Relaxed structures from a DFT study of these cases:
- the reaction InCl3(THF)* + THF(g) → InCl3(THF)2* at a top In atom (originally bonded to 5 O) on bare bixbyite In2O3(111)
- the reaction InCl3(THF)2* + 3 H* (on O) → In vacancy holding 3 H + InCl3(THF)2(g) at a top In atom (originally bonded to 5 O) on bare bixbyite In2O3(111)
- the reaction In* + 3 HCl(g) + 2 THF(g) → In vacancy holding 3 H + InCl3(THF)2(g) at a top In atom (originally bonded to 5 O) on bare bixbyite In2O3(111)
- the etch reaction 1/2 In2O3(s) + 3 HCl(g) + 2 THF(g) → InCl3(THF)2(g) + 1.5 H2O(g) of bulk In2O3 (Ia-3)
- a top In atom (originally bonded to 5 O) carrying 3 Cl and 1 THF (the surface has 3 H on its O atoms) on bare bixbyite In2O3(111)
- a top In atom (originally bonded to 5 O) carrying 3 Cl and 2 THF (the surface has 3 H on its O atoms) on bare bixbyite In2O3(111)

They can include metastable forms and reference structures, such as a clean host or a free molecule. Learned potentials proposed many of the starting structures, and made any amorphous part.

A slab (C8Cl3H19In48O74), relaxed in r2SCAN+rVV10 with the first 40 atoms held:
152
Lattice="14.3236 0 0 -7.1618 12.4046 0 0 0 27.5" pbc="T T F"
O -0.072 6.263 6
O 1.769 9.211 6
O -1.705 9.331 6
O 3.417 6.011 6.369
O -3.668 6.436 6.37
O 0.243 12.359 6.369
O 10.505 0.03 6.508
O 8.788 2.981 6.468
O 1.933 3.287 6.508
O 5.347 3.3 6.468
O 7.343 6.12 6.468
O 9.039 9.083 6.508
In -0.003 8.268 6.784
In 6.966 1.944 6.857
In 9.152 5.06 6.857
In 5.36 5.396 6.857
In -1.804 5.543 6.966
In 3.259 8.071 6.965
In -1.463 11.191 6.966
In 10.611 2.016 7.104
In 3.6 2.203 7.105
In 1.517 5.307 7.093
In 7.267 8.181 7.105
In -3.327 8.433 7.094
In 1.802 11.065 7.093
In 0.326 2.225 7.333
In -5.4 11.005 7.333
In 5.066 11.575 7.333
O 1.904 0.682 7.372
O 12.775 1.308 7.37
O 6.798 10.41 7.373
O 5.116 0.781 7.595
O 11.085 4.04 7.595
O 5.277 7.579 7.595
O -0.346 4.232 7.854
O 3.665 9.989 7.854
O -3.326 10.585 7.854
O 1.596 7.308 8.069
O -1.633 7.364 8.07
O 0.03 10.133 8.069
O 7.234 2.19 8.948
O 8.774 5.152 8.94
O 5.43 5.057 8.975
O 10.527 1.809 9.218
O 7.475 8.206 9.231
O 3.484 2.377 9.251
O 1.961 4.839 9.397
O -3.921 8.31 9.366
O 1.969 11.624 9.356
O 0.303 1.985 9.467
O -5.582 11.142 9.48
O 5.277 11.679 9.472
In 10.524 3.992 9.728
In 2.054 0.835 9.812
In 5.367 1.324 9.801
In 12.577 1.363 9.829
In 5.578 7.116 9.761
In 6.847 10.216 9.814
In 0.001 4.138 9.963
In 7.132 4.13 9.981
In -3.56 10.341 9.978
In 3.567 10.329 9.979
In 8.726 1.141 10.141
In 1.748 6.891 10.103
In 8.964 6.973 10.146
In -2.05 7.444 10.117
In 0.289 10.438 10.119
In 3.823 4.236 10.319
O -0.293 6.271 10.451
O 1.884 8.976 10.49
O -1.599 9.553 10.502
O -1.946 3.402 10.572
O 5.178 9.029 10.59
O -3.243 12.383 10.629
O 6.841 0.066 10.739
O 10.812 5.873 10.678
O 3.79 6.449 10.753
O 8.883 3.247 10.951
O 7.1 6.086 10.993
O 5.568 3.099 11.057
O 1.625 0.951 11.863
O 12.701 0.973 11.887
O 7.126 10.549 11.861
O 0.268 4.048 12.091
O 3.473 10.68 12.107
O 9.151 0.741 12.235
O -3.783 10.129 12.155
O 9.211 7.54 12.315
O 3.144 4.256 12.416
O -1.958 7.519 12.385
H 6.491 2.555 12.525
O 0.292 10.239 12.453
In -0.374 6.048 12.595
O 1.467 7.006 12.639
In 2.058 9.123 12.636
In -1.767 9.605 12.692
In 7.238 0.017 12.839
In 10.722 6.087 12.804
In -3.873 12.225 12.803
In -1.549 2.973 12.862
In 3.549 6.269 12.864
In 5.336 9.599 12.852
In 11.056 0.183 13.016
In 1.729 2.789 12.96
In 9.062 2.909 13.014
In 8.622 9.512 12.964
In 14.296 0.02 13.11
In 7.418 6.422 13.051
H 5.475 4.647 13.21
O 7.035 2.175 13.265
H 4.196 2.277 13.282
O -1.97 4.984 13.459
O 8.973 5.003 13.464
O 5.505 5.559 13.54
O 3.781 8.249 13.453
O 6.937 8.368 13.622
O -1.834 11.754 13.639
O 3.507 1.757 13.723
O 10.918 2.251 13.659
O -5.493 11.377 13.923
O 5.403 11.454 13.947
O 0.054 2.007 13.959
H 5.262 2.594 15.013
Cl 1.07 11.74 15.126
H 7.11 4.067 15.235
Cl -1.819 9.037 15.165
In -1.482 11.565 15.736
H 3.114 1.445 15.945
H 8.587 2.329 15.939
H -4.819 10.215 15.856
C 5.633 2.673 16.027
H 0.951 0.368 16.135
C 6.833 3.614 16.185
O -3.633 11.856 16.187
O 6.102 1.347 16.409
C 2.986 0.697 16.723
C 7.95 2.717 16.739
H 4.815 2.943 16.701
C -4.402 10.72 16.725
H 6.595 4.417 16.883
C 1.551 0.355 17.046
H -3.712 10.076 17.267
C 7.184 1.569 17.356
H 7.738 0.643 17.459
H 8.589 3.227 17.458
H 7.914 10.779 17.54
H 3.561 0.961 17.617
C -5.478 11.341 17.6
H 1.118 1.052 17.762
Cl -1.112 10.959 18.012
H 6.739 1.835 18.321
H -5.152 11.368 18.642

A slab (C8Cl3H19In48O74), relaxed in r2SCAN+rVV10 with the first 40 atoms held:
152
Lattice="14.3236 0 0 -7.1618 12.4046 0 0 0 27.5" pbc="T T F"
O -0.072 6.263 6
O 1.769 9.211 6
O -1.705 9.331 6
O 3.417 6.011 6.369
O -3.668 6.436 6.37
O 0.243 12.359 6.369
O 10.505 0.03 6.508
O 8.788 2.981 6.468
O 1.933 3.287 6.508
O 5.347 3.3 6.468
O 7.343 6.12 6.468
O 9.039 9.083 6.508
In -0.003 8.268 6.784
In 6.966 1.944 6.857
In 9.152 5.06 6.857
In 5.36 5.396 6.857
In -1.804 5.543 6.966
In 3.259 8.071 6.965
In -1.463 11.191 6.966
In 10.611 2.016 7.104
In 3.6 2.203 7.105
In 1.517 5.307 7.093
In 7.267 8.181 7.105
In -3.327 8.433 7.094
In 1.802 11.065 7.093
In 0.326 2.225 7.333
In -5.4 11.005 7.333
In 5.066 11.575 7.333
O 1.904 0.682 7.372
O 12.775 1.308 7.37
O 6.798 10.41 7.373
O 5.116 0.781 7.595
O 11.085 4.04 7.595
O 5.277 7.579 7.595
O -0.346 4.232 7.854
O 3.665 9.989 7.854
O -3.326 10.585 7.854
O 1.596 7.308 8.069
O -1.633 7.364 8.07
O 0.03 10.133 8.069
O 7.243 2.178 8.95
O 5.44 5.061 8.972
O 8.786 5.153 8.951
O 10.524 1.806 9.226
O 3.478 2.381 9.246
O 7.479 8.207 9.237
O 1.964 4.842 9.398
O -3.921 8.295 9.357
O 1.969 11.63 9.37
O 0.303 1.984 9.465
O -5.594 11.151 9.47
O 5.281 11.675 9.476
In 10.525 3.989 9.739
In 2.055 0.838 9.813
In 5.366 1.322 9.793
In 12.578 1.36 9.829
In 5.59 7.118 9.762
In 6.855 10.217 9.845
In 0.007 4.129 9.958
In 7.139 4.128 9.978
In -3.583 10.34 9.955
In 3.572 10.329 9.978
In 1.75 6.891 10.103
In -2.055 7.429 10.109
In 0.288 10.448 10.122
In 8.723 1.137 10.174
In 8.965 6.975 10.17
In 3.828 4.238 10.315
O -0.301 6.264 10.444
O 1.874 8.982 10.481
O -1.597 9.538 10.477
O -1.942 3.401 10.573
O 5.18 9.028 10.6
O -3.239 12.385 10.618
O 10.825 5.874 10.706
O 3.799 6.454 10.746
O 6.829 0.06 10.76
O 5.566 3.101 11.028
O 8.883 3.231 10.962
O 7.103 6.081 11.005
O 1.619 0.939 11.863
O 12.712 0.969 11.887
O 7.142 10.536 11.896
O 0.282 4.033 12.083
O -3.851 10.127 12.068
O 3.474 10.679 12.106
O 9.104 0.717 12.301
O 9.218 7.528 12.337
H 6.443 2.592 12.45
O 3.149 4.264 12.414
O -1.921 7.526 12.438
O 0.295 10.245 12.514
In -0.353 6.026 12.577
O 1.485 6.994 12.591
In 2.053 9.117 12.616
In -1.826 9.589 12.618
In 10.724 6.085 12.837
In -3.885 12.203 12.794
In 7.164 0.029 12.875
In -1.541 2.971 12.859
In 3.577 6.27 12.853
In 5.344 9.597 12.86
In 11.057 0.192 12.998
In 1.759 2.775 12.956
In 9.018 2.9 13.037
In 8.647 9.5 13.046
In 14.302 0.013 13.132
In 7.425 6.414 13.07
O 6.957 2.206 13.212
H 4.276 2.247 13.355
H 5.485 4.64 13.37
O -1.948 4.992 13.473
O 8.975 4.991 13.471
O 3.768 8.251 13.473
O 10.911 2.264 13.62
O 5.509 5.584 13.587
O 6.934 8.36 13.636
O -1.864 11.532 13.598
O 3.533 1.728 13.696
O 5.385 11.459 13.95
O 0.068 2.014 13.958
O -5.48 11.393 13.959
H -1.027 7.377 15.011
Cl -3.189 9.092 15.047
H 1.334 6.705 15.05
H 2.057 9.628 15.248
O 0.055 9.088 15.419
Cl 0.541 12.394 15.403
In -1.563 10.956 15.652
H 5.09 1.813 15.772
C -0.383 7.751 15.807
H 1.527 1.171 15.88
C 0.901 6.983 16.018
C 1.364 9.33 16.043
O 4.054 0.073 16.093
H 3.038 2.933 16.166
H -4.823 11.368 16.264
C 4.495 1.376 16.571
H 0.747 6.081 16.611
H 2.843 7.841 16.59
H -0.971 7.825 16.727
C 1.776 8.026 16.71
H 1.268 10.154 16.745
C 2.088 1.073 16.81
C -4.329 12.159 16.823
C 3.206 2.137 16.891
H 5.113 1.216 17.46
H 1.385 1.144 17.639
H 1.543 8.063 17.775
H -4.051 11.831 17.829
H 3.268 2.586 17.882
Cl -1.309 10.531 17.977

A slab (C8Cl3H19In48O74), relaxed in r2SCAN+rVV10 with the first 40 atoms held:
152
Lattice="14.3236 0 0 -7.1618 12.4046 0 0 0 27.5" pbc="T T F"
O -0.072 6.263 6
O 1.769 9.211 6
O -1.705 9.331 6
O 3.417 6.011 6.369
O -3.668 6.436 6.37
O 0.243 12.359 6.369
O 10.505 0.03 6.508
O 8.788 2.981 6.468
O 1.933 3.287 6.508
O 5.347 3.3 6.468
O 7.343 6.12 6.468
O 9.039 9.083 6.508
In -0.003 8.268 6.784
In 6.966 1.944 6.857
In 9.152 5.06 6.857
In 5.36 5.396 6.857
In -1.804 5.543 6.966
In 3.259 8.071 6.965
In -1.463 11.191 6.966
In 10.611 2.016 7.104
In 3.6 2.203 7.105
In 1.517 5.307 7.093
In 7.267 8.181 7.105
In -3.327 8.433 7.094
In 1.802 11.065 7.093
In 0.326 2.225 7.333
In -5.4 11.005 7.333
In 5.066 11.575 7.333
O 1.904 0.682 7.372
O 12.775 1.308 7.37
O 6.798 10.41 7.373
O 5.116 0.781 7.595
O 11.085 4.04 7.595
O 5.277 7.579 7.595
O -0.346 4.232 7.854
O 3.665 9.989 7.854
O -3.326 10.585 7.854
O 1.596 7.308 8.069
O -1.633 7.364 8.07
O 0.03 10.133 8.069
O 7.245 2.193 8.942
O 8.785 5.152 8.949
O 5.44 5.058 8.97
O 10.527 1.809 9.225
O 3.479 2.381 9.248
O 7.475 8.207 9.238
O 1.962 4.843 9.405
O -3.928 8.289 9.354
O 1.977 11.634 9.366
O 0.303 1.986 9.466
O -5.593 11.149 9.474
O 5.278 11.674 9.479
In 10.526 3.989 9.736
In 2.053 0.838 9.805
In 5.363 1.332 9.784
In 12.579 1.36 9.828
In 5.586 7.117 9.761
In 6.851 10.218 9.844
In 0.004 4.137 9.966
In 7.137 4.131 9.975
In -3.584 10.33 9.952
In 3.566 10.319 9.99
In 1.748 6.894 10.115
In -2.061 7.417 10.104
In 0.302 10.449 10.114
In 8.722 1.144 10.159
In 8.96 6.972 10.167
In 3.829 4.238 10.32
O -1.599 9.53 10.444
O -0.31 6.263 10.457
O 1.887 8.977 10.5
O -1.942 3.4 10.575
O 5.183 9.029 10.606
O -3.24 12.379 10.615
O 6.828 0.087 10.728
O 10.814 5.869 10.706
O 3.808 6.44 10.749
O 5.57 3.101 11.033
O 8.882 3.234 10.962
O 7.101 6.081 11.005
O 1.628 0.946 11.86
O 12.717 0.97 11.889
O 7.144 10.538 11.898
O 0.281 4.041 12.096
O -3.834 10.107 12.08
O 3.464 10.677 12.124
O 9.106 0.73 12.3
O 9.211 7.524 12.34
O 3.167 4.243 12.431
O -1.946 7.529 12.426
O 0.305 10.311 12.39
H 6.438 2.584 12.474
O 1.497 6.975 12.549
In -0.356 6.047 12.604
In -1.784 9.58 12.573
In 2.021 9.115 12.671
In 7.163 0.043 12.834
In 10.719 6.084 12.835
In -3.887 12.19 12.76
In -1.536 2.974 12.858
In 3.57 6.268 12.854
In 5.334 9.595 12.864
In 11.062 0.188 12.995
In 1.76 2.776 12.959
In 9.027 2.901 13.031
In 8.642 9.496 13.038
In 14.304 0.014 13.134
In 7.417 6.413 13.068
O 6.955 2.195 13.234
H 5.479 4.637 13.338
H 4.266 2.201 13.447
O -1.955 4.992 13.469
O 8.969 4.988 13.48
O 3.768 8.248 13.463
O 10.916 2.259 13.63
O 5.507 5.573 13.587
O 6.933 8.36 13.643
O -1.857 11.522 13.574
O 3.513 1.68 13.762
O 0.073 2.01 13.963
O -5.469 11.389 13.954
O 5.396 11.46 13.957
Cl 0.139 8.814 15.025
Cl -3.273 9.128 15.22
Cl 0.581 12.312 15.445
In -1.426 10.787 15.532
H 4.959 1.695 15.696
H 2.149 1.421 15.903
H -4.592 11.503 15.961
O -2.721 12.262 16.507
C 4.817 1.262 16.686
C -4.158 12.07 16.785
C 2.451 1.069 16.89
H 5.753 1.28 17.243
H 3.558 2.94 17.216
H -1.843 8.342 17.3
C 3.64 1.873 17.42
H 1.089 10.249 17.364
H 1.583 1.109 17.547
O -0.971 10.197 17.67
H -4.222 11.515 17.725
H 0.359 7.722 18.019
C -1.439 8.888 18.15
C 0.384 10.44 18.175
H 3.749 1.734 18.499
H 0.433 11.488 18.467
C -0.223 8.243 18.781
H -2.233 9.088 18.873
C 0.551 9.45 19.307
H 1.602 9.235 19.498
H -0.5 7.534 19.561
H 0.1 9.83 20.226
